compound  space group  case  functional  result
Ni3Au2CuSn2  Pm  neutral Au vacancy (next to 2 Au, 6 Ni and 4 Sn), 32-atom cell  r2SCAN meta-GGA  electronic DOS in a window of about ±0.4 eV centered on the Fermi energy 0.550 states/eV per atom
monoclinic ordered Mg0.75Zn0.125Hg0.125Se0.75Te0.25  Cm, monoclinic  -  DFT-LDA  effective mass of electrons 0.13 m₀
hexagonal Ni2SnSb  P-6m2, hexagonal  neutral Sn-site vacancy, 32-atom simulation cell, with respect to the elemental phases  PET-OMat-S (machine-learned potential)  E_form 2.33 eV
orthorhombic Ti5Ge2Si  Fmmm, orthorhombic  neutral Ge-site vacancy, 32-atom simulation cell, with respect to the elemental phases  MACE-MPA-0 (machine-learned potential)  E_form 2.78 eV
tetragonal MgB2S4  I4/m, tetragonal  neutral S-site vacancy, calculated in a cell of 56 atoms  HSE06 hybrid DFT  computed widest band gap in the vicinity of the Fermi level 2.898 eV; computed electronic gap between occupied and empty levels 2.898 eV
TiV  P4/nmm  (001) surface, 12.9 Å film  r²SCAN+D3(BJ)  computed VBM–CBM gap 0.00 eV
tetragonal Zr2CuTe4  I41/amd, tetragonal  Ni substitutional on Cu, on 1 of 4 sublattice sites  r2SCAN meta-GGA  electronic DOS in a window of about ±0.4 eV centered on the Fermi energy 0.484 states/eV per atom
orthorhombic V3Ru5  Pbam, orthorhombic  -  HSE06 hybrid DFT  electronic DOS in a window of about ±0.4 eV centered on the Fermi energy 0.318 states/eV per atom